First-principles data

r2SCAN+rVV10, for its lowest face run on hexagonal Bi1 Dy1 Rh1 (space group P-62m) finished: γs = 1.08 J/m^2, work function Φ = 3.83 eV